Calculated properties

[SG4] Hf3Zr2TiGe3 in Amm2 (remark: doubtful: it includes the strain energy of another functional's geometry): E_form = -0.74 eV/atom
[GGA-PBEsol] KLiZnTe2 in C2/m, (100) facet, 12.0 Å thick film: ionization energy = 4.19 eV
[HSE] Zr3S in Cmcm, (010) facet, 15.0 Å thick film: calculated band gap = 0.00 eV
[GGA-PBEsol] ZnO in Pbca, neutral O-site vacancy, 32-site supercell, μ_Zn at the Zn-rich limit: formation energy E_f = 0.89 eV
[HSE] Zr2NiCu in P21/m, (001) facet, 11.9 Å thick film: work function = 2.91 eV
[HSE06+D3] ordered SnS1.5Te0.5 in C2/m: volume per atom = 26.0 Å³ per atom
[mBJ] CsRbInBiI6 in F-43m: directionally averaged hole effective mass (harmonic mean) = 0.066 m₀
[r²SCAN] Nb2CrIr9 in P4/mmm, neutral Nb vacancy, 48-atom cell: density of states within about 0.4 eV of the Fermi energy = 0.669 states/eV per atom, spin polarization near the Fermi level = 21.45 %, cell spin magnetic moment = 4.76 μ_B, maximum atom-resolved spin moment = 2.424 μ_B